a search for hops corrected in HSE06 (with a learned potential, which alone relaxed some or all structures) predicts that orthorhombic Ba2WO5 in Pnma (ion: O, by: vacancy, directions: 1) (remark: here with no correction for the supercell's size) has a V_O hopping barrier E_mig for the easiest percolating pathway at the HSE06 level of 0.28 eV.